- O-vacancy defect in an a-In-Sn-O film composition of In:Sn = 5:1 (atomic), EF at the CBM, referenced to ½O₂: HISS (remark: a learned potential made the glass; not checked against measurements; some of its traps are shallow in r2SCAN, and may ionise in a larger cell; at some sites another trap is over 1 eV lower) standard deviation over sites of the formation energy (charge 0) 0.82 eV
- O-vacancy defect in an a-Sn-Zn-O film composition of Sn:Zn = 2:1 (atomic), EF at the CBM, referenced to ½O₂: r2SCAN meta-GGA (remark: a learned potential made the glass; not checked against measurements) standard deviation over sites of the formation energy (charge +2) 0.70 eV
- O vacancy in amorphous In2O3 (in cells of 150 atoms), EF at the CBM, referenced to ½O₂: r2SCAN meta-GGA (remark: a learned potential made the glass; not checked against measurements; some of its traps are shallow in r2SCAN, and may ionise in a larger cell) standard deviation over sites of the formation energy (charge 0) 0.54 eV
- V_O + H, one H captured by an O vacancy, in amorphous InGaSnZnO (In:Ga:Sn:Zn = 2:1:1:2), at EF = E_CBM, against ½O₂ and ½H₂: r2SCAN meta-GGA (remark: a learned potential made the glass; not checked against measurements) standard deviation over sites of the formation energy (charge +1) 0.44 eV